Task: estimate the LDA result for CaBi2ZrO6 (R3).
Answer: C33 117.3 GPa, C44 41.68 GPa, Voigt-Reuss-Hill Poisson ratio ν$_{VRH}$ 0.346, longitudinal sound velocity v$_l$ (polycrystalline) 4.562 km s⁻¹, transverse wave speed c$_T$ in a polycrystalline solid 2.212 km s⁻¹ and θ$_D$ from the mean sound velocity 303.4 K

Task: estimate the HSE06 result for YZn2AlSi (Imm2).
Answer: theoretical energy gap 0.00 eV